| Crystal | Symmetry | Functional | Density of states N(E) averaged over approximately E$_{F}$ ± 0.2 eV [states/eV per atom] |
|---|---|---|---|
| Ru$_{3}$Pt$_{2}$Ni | P4/mmm | optB86b-vdW | 1.341 |